[r2SCAN+U+rVV10] nickel(II) selenite (Pnma, No. 62): B_0 = 122 GPa
[r²SCAN] Hg3Pt5 (P4/mmm, No. 123): B_0 = 184 GPa
[r2SCAN+rVV10] BeZn3 (P6_3/mmc, No. 194): B_0 = 97 GPa
[r2SCAN+rVV10] As4Ba2Sr (Fdd2, No. 43): B_0 = 38 GPa
[r²SCAN] Co3GeRh4 (I4/mmm, No. 139): B_0 = 218 GPa
[r2SCAN+rVV10] InK4NaS4 (I222, No. 23): B_0 = 23 GPa
[r²SCAN] Zr4N3 (C2/m): B_0 = 210 GPa
[GGA-PBEsol] Al16La47Nb (I4/mmm, No. 139): B_0 = 45 GPa